DFT results

- MgMoO3 (P-1), (110) surface: r2SCAN meta-GGA E$_{surf}$ 1.4 J/m²
- zinc-doped GaSb with a dopant concentration of 10^19.3 cm⁻³, annealed at 350 °C after growth at 700 °C, an anion share of 0.6 and a hydrogen partial pressure of 10^−3 bar: VASP (PBEsol with hybrid band edges) log₁₀ of the valence-band hole concentration in cm⁻³ 19.30, log10 of the compensating charge concentration in cm⁻³ 15.99, μ − μ$_{sat}$ -0.530 eV